Calculated properties

Crystal, Symmetry, Functional, Shortest Sb–Br distance [angstrom], Shortest Tl–Br distance [angstrom]
Tl2SbBr5, C2, r2SCAN+rVV10, 2.62, 3.19